Simulation summary

With r2SCAN+U, we obtain for F10 V3 in Pmma, No. 51 a number of 3d electrons per vanadium atom in filled states of 2.8, a centroid of the occupied V 3d PDOS (E_F = 0) of -3.27 eV, a number of 2p electrons per fluorine atom in filled states of 5.6 and a centroid of the occupied F 2p PDOS (E_F = 0) of -4.94 eV.
Calculations on Ca3 Sb3 Tm1 in Cc, No. 9 with r2SCAN+rVV10 yield a number of 5d electrons per thulium atom in filled states of 2.0, a number of 5s electrons per antimony atom in filled states of 1.7, a normalized first moment of the occupied Sb 5s projected density of states about the VBM of -8.96 eV, a number of 5p electrons per antimony atom in filled states of 4.6 and a normalized first moment of the occupied Sb 5p projected density of states about the VBM of -2.07 eV.
Calculations on Yb2HgO4 in C2/m with r²SCAN yield a number of 2p electrons per oxygen atom in filled states of 5.0 and a normalized first moment of the occupied O 2p projected density of states about the VBM of -2.35 eV.
With r2SCAN+rVV10, we obtain for C₂₄H₃₂I₆N₄Pb in P1̄, No. 2 a number of 6p electrons per lead atom in filled states of 1.6, a normalized first moment of the occupied Pb 6p projected density of states about the VBM of -3.18 eV, a number of 2p electrons per carbon atom in filled states of 2.8, a normalized first moment of the occupied C 2p projected density of states about the VBM of -5.56 eV, a number of 5p electrons per iodine atom in filled states of 5.6 and a normalized first moment of the occupied I 5p projected density of states about the VBM of -1.25 eV.
With r2SCAN+rVV10, we obtain for C₁₂H₃₀N₄O₄ in P1̄, No. 2 a number of 2p electrons per nitrogen atom in filled states of 4.2 and a normalized first moment of the occupied N 2p projected density of states about the VBM of -4.50 eV.
Calculations on Fe3 Ir1 Nb2 in P6₃/mmc, No. 194 with r²SCAN yield a number of 4d electrons per niobium atom in filled states of 4.3, a centroid of the occupied Nb 4d PDOS (E_F = 0) of -2.43 eV, a number of 3d electrons per iron atom in filled states of 6.7, a centroid of the occupied Fe 3d PDOS (E_F = 0) of -2.98 eV, a number of 5d electrons per iridium atom in filled states of 7.9 and a centroid of the occupied Ir 5d PDOS (E_F = 0) of -3.93 eV.
With r2SCAN+rVV10, we obtain for Cu1 P10 in P1̄, No. 2 a number of 3d electrons per copper atom in filled states of 9.7, a normalized first moment of the occupied Cu 3d projected density of states about the VBM of -2.96 eV, a number of 3p electrons per phosphorus atom in filled states of 3.4 and a normalized first moment of the occupied P 3p projected density of states about the VBM of -4.36 eV.
Calculations on In3 La2 Sn3 in Pmmm, No. 47 with r²SCAN yield a number of 5p electrons per indium atom in filled states of 1.8, a centroid of the occupied In 5p PDOS (E_F = 0) of -2.84 eV, a number of 5s electrons per tin atom in filled states of 1.4, a centroid of the occupied Sn 5s PDOS (E_F = 0) of -6.98 eV, a number of 5p electrons per tin atom in filled states of 2.4 and a centroid of the occupied Sn 5p PDOS (E_F = 0) of -2.48 eV.
With r²SCAN, we obtain for NiAu8Zn2 in C2/m a number of 3d electrons per nickel atom in filled states of 9.0, a centroid of the occupied Ni 3d PDOS (E_F = 0) of -1.00 eV, a number of 5d electrons per gold atom in filled states of 9.8, a centroid of the occupied Au 5d PDOS (E_F = 0) of -4.66 eV, a number of 3d electrons per zinc atom in filled states of 10 and a centroid of the occupied Zn 3d PDOS (E_F = 0) of -7.80 eV.
With r²SCAN, we obtain for Rb2K(CO3)2 in C2/m a number of 4p electrons per rubidium atom in filled states of 6.0, a centroid of the occupied Rb 4p PDOS (E_F = 0) of -9.44 eV, a number of 3p electrons per potassium atom in filled states of 6.0, a centroid of the occupied K 3p PDOS (E_F = 0) of -12.01 eV, a number of 2p electrons per carbon atom in filled states of 1.4 and a centroid of the occupied C 2p PDOS (E_F = 0) of -5.95 eV.
Calculations on Mo1 Ti2 V1 in Fm3̄m, No. 225 with r²SCAN yield a number of 3d electrons per titanium atom in filled states of 2.9, a centroid of the occupied Ti 3d PDOS (E_F = 0) of -1.46 eV, a number of 3d electrons per vanadium atom in filled states of 3.8, a centroid of the occupied V 3d PDOS (E_F = 0) of -1.53 eV, a number of 4d electrons per molybdenum atom in filled states of 5.6 and a centroid of the occupied Mo 4d PDOS (E_F = 0) of -1.61 eV.
Calculations on B4 Ir1 Rh5 in C2/m, No. 12 with r²SCAN yield a number of 4d electrons per rhodium atom in filled states of 8.1, a centroid of the occupied Rh 4d PDOS (E_F = 0) of -3.24 eV, a number of 5d electrons per iridium atom in filled states of 7.8, a centroid of the occupied Ir 5d PDOS (E_F = 0) of -4.02 eV, a number of 2p electrons per boron atom in filled states of 2.3 and a centroid of the occupied B 2p PDOS (E_F = 0) of -4.82 eV.
Calculations on F6 H2 Pb1 in C2/c, No. 15 with r2SCAN+rVV10 yield a number of 2p electrons per fluorine atom in filled states of 5.5 and a normalized first moment of the occupied F 2p projected density of states about the VBM of -1.44 eV.
With r²SCAN, we obtain for Sr2SnGe in P21/m a number of 5s electrons per tin atom in filled states of 1.6, a centroid of the occupied Sn 5s PDOS (E_F = 0) of -7.47 eV, a number of 5p electrons per tin atom in filled states of 3.5, a centroid of the occupied Sn 5p PDOS (E_F = 0) of -2.24 eV, a number of 4s electrons per germanium atom in filled states of 1.6 and a centroid of the occupied Ge 4s PDOS (E_F = 0) of -8.41 eV.
With r²SCAN, we obtain for Pd1 Pu2 S4 Tl1 in Cmcm, No. 63 a number of 5f electrons per plutonium atom in filled states of 5.3, a centroid of the occupied Pu 5f PDOS (E_F = 0) of -1.02 eV, a number of 3p electrons per sulfur atom in filled states of 4.5 and a centroid of the occupied S 3p PDOS (E_F = 0) of -3.32 eV.
Calculations on Ti2 Y1 Zn9 in R3̄m, No. 166 with r²SCAN yield a number of 4d electrons per yttrium atom in filled states of 2.9, a centroid of the occupied Y 4d PDOS (E_F = 0) of -2.36 eV, a number of 3d electrons per titanium atom in filled states of 3.1, a centroid of the occupied Ti 3d PDOS (E_F = 0) of -1.25 eV, a number of 3d electrons per zinc atom in filled states of 10 and a centroid of the occupied Zn 3d PDOS (E_F = 0) of -7.66 eV.
Calculations on Ni1 Ru1 Ta1 Zn1 in I4̄m2, No. 119 with r²SCAN yield a number of 3d electrons per zinc atom in filled states of 9.9 and a centroid of the occupied Zn 3d PDOS (E_F = 0) of -7.42 eV.
With r2SCAN+U, we obtain for RbCr3O5 in C2/m a number of 4p electrons per rubidium atom in filled states of 5.9, a normalized first moment of the occupied Rb 4p projected density of states about the VBM of -10.46 eV, a number of 3d electrons per chromium atom in filled states of 4.1, a normalized first moment of the occupied Cr 3d projected density of states about the VBM of -2.48 eV, a number of 2p electrons per oxygen atom in filled states of 5.0 and a normalized first moment of the occupied O 2p projected density of states about the VBM of -3.68 eV.
With r²SCAN, we obtain for Cs1 Ga3 in I4̄m2, No. 119 a number of 5p electrons per cesium atom in filled states of 5.9, a normalized first moment of the occupied Cs 5p projected density of states about the VBM of -9.96 eV, a number of 4s electrons per gallium atom in filled states of 1.1, a normalized first moment of the occupied Ga 4s projected density of states about the VBM of -6.06 eV, a number of 4p electrons per gallium atom in filled states of 2.1 and a normalized first moment of the occupied Ga 4p projected density of states about the VBM of -2.96 eV.
With r²SCAN, we obtain for Al1 Mn1 Rh1 Ru1 in F4̄3m, No. 216 a number of 3p electrons per aluminum atom in filled states of 2.2 and a centroid of the occupied Al 3p PDOS (E_F = 0) of -3.64 eV.
Calculations on VCrGa in C2/m with r²SCAN yield a number of 3d electrons per vanadium atom in filled states of 3.9, a centroid of the occupied V 3d PDOS (E_F = 0) of -1.42 eV, a number of 3d electrons per chromium atom in filled states of 5.2, a centroid of the occupied Cr 3d PDOS (E_F = 0) of -1.74 eV, a number of 4s electrons per gallium atom in filled states of 1.1 and a centroid of the occupied Ga 4s PDOS (E_F = 0) of -7.35 eV.
With r²SCAN, we obtain for Zr5TaGe4 in P4/m a number of 4p electrons per germanium atom in filled states of 3.0 and a centroid of the occupied Ge 4p PDOS (E_F = 0) of -3.09 eV.
With r2SCAN+rVV10, we obtain for Rb2ReBr4F2 in C2/m a number of 4p electrons per rubidium atom in filled states of 6.0, a normalized first moment of the occupied Rb 4p projected density of states about the VBM of -10.05 eV, a number of 5d electrons per rhenium atom in filled states of 4.9, a normalized first moment of the occupied Re 5d projected density of states about the VBM of -3.06 eV, a number of 4p electrons per bromine atom in filled states of 5.4 and a normalized first moment of the occupied Br 4p projected density of states about the VBM of -2.55 eV.
Calculations on Ge4 La2 Ni1 Rh1 in Amm2, No. 38 with r²SCAN yield a number of 5d electrons per lanthanum atom in filled states of 2.2, a centroid of the occupied La 5d PDOS (E_F = 0) of -2.60 eV, a number of 4f electrons per lanthanum atom in filled states of 0.2, a centroid of the occupied La 4f PDOS (E_F = 0) of -1.76 eV, a number of 3d electrons per nickel atom in filled states of 8.8 and a centroid of the occupied Ni 3d PDOS (E_F = 0) of -2.13 eV.
Calculations on Al1 Ca2 Y1 in P4mm, No. 99 with r²SCAN yield a number of 4d electrons per yttrium atom in filled states of 2.2, a centroid of the occupied Y 4d PDOS (E_F = 0) of -1.22 eV, a number of 3p electrons per aluminum atom in filled states of 2.6 and a centroid of the occupied Al 3p PDOS (E_F = 0) of -1.65 eV.
With r2SCAN+rVV10, we obtain for Co2 S1 Se3 in C2/m, No. 12 a number of 3d electrons per cobalt atom in filled states of 7.7, a centroid of the occupied Co 3d PDOS (E_F = 0) of -1.80 eV, a number of 4p electrons per selenium atom in filled states of 4.3, a centroid of the occupied Se 4p PDOS (E_F = 0) of -3.48 eV, a number of 3p electrons per sulfur atom in filled states of 4.4 and a centroid of the occupied S 3p PDOS (E_F = 0) of -3.75 eV.
Calculations on Cl1 I1 Mo1 O2 in Cc, No. 9 with r2SCAN+rVV10 yield a number of 3p electrons per chlorine atom in filled states of 5.3 and a normalized first moment of the occupied Cl 3p projected density of states about the VBM of -2.24 eV.
With r2SCAN+rVV10, we obtain for As1 Pd1 Se3 in P2₁/m, No. 11 a number of 4d electrons per palladium atom in filled states of 8.9, a centroid of the occupied Pd 4d PDOS (E_F = 0) of -3.72 eV, a number of 4s electrons per arsenic atom in filled states of 1.8, a centroid of the occupied As 4s PDOS (E_F = 0) of -11.14 eV, a number of 4p electrons per arsenic atom in filled states of 2.9 and a number of 4p electrons per selenium atom in filled states of 4.3.
With r²SCAN, we obtain for Cs1 Ga1 H4 in Pnma, No. 62 a number of 1s electrons per hydrogen atom in filled states of 1.2 and a normalized first moment of the occupied H 1s projected density of states about the VBM of -1.22 eV.
Calculations on Bi2 Pd2 Sr1 in P2₁/m, No. 11 with r2SCAN+rVV10 yield a number of 4d electrons per palladium atom in filled states of 9.4, a centroid of the occupied Pd 4d PDOS (E_F = 0) of -3.07 eV, a number of 6s electrons per bismuth atom in filled states of 1.8, a centroid of the occupied Bi 6s PDOS (E_F = 0) of -11.21 eV, a number of 6p electrons per bismuth atom in filled states of 3.6 and a centroid of the occupied Bi 6p PDOS (E_F = 0) of -3.07 eV.
With r²SCAN, we obtain for Rb2SrThO4 in P2/m a number of 2p electrons per oxygen atom in filled states of 5.0 and a normalized first moment of the occupied O 2p projected density of states about the VBM of -1.30 eV.
Calculations on Ba2V5O8(PO4)4 in Cm with r2SCAN+U yield a number of 2p electrons per oxygen atom in filled states of 4.9 and a normalized first moment of the occupied O 2p projected density of states about the VBM of -4.19 eV.